Computed values

orthorhombic BiLa2SbY2 [#74] by GGA-PBEsol -> mean density of states in a window of roughly ±0.4 eV centred on EF 1.124 states/eV per atom, G_VRH 30.81 GPa, Young's modulus (Voigt–Reuss–Hill average) 78.67 GPa, highest Γ-point phonon frequency of the simulation cell 175.8 cm⁻¹, ΔH_mix relative to LaYBi (P4/nmm) and LaYSb (P4/nmm) 2.180 meV per atom, Poisson's ratio (Hill) 0.277